{"compound": "8-cation-layer unsupported (100) slab of anatase TiO2 (space group I41/amd)", "system": "2×1 cell, with 2 × (3 O replaced by 2 N) on each face per 72 Å² cell", "method": "r2SCAN+rVV10", "remark": "not checked against measurements; these methods wrongly put other TiO2 phases below rutile", "formation energy relative to bulk rutile (P42/mnm) phase and gas-phase NH3 and H2O at 0 K [meV per cation]": 886.4, "energy of the bulk counterpart above bulk rutile (P42/mnm) [meV per cation]": -4.3}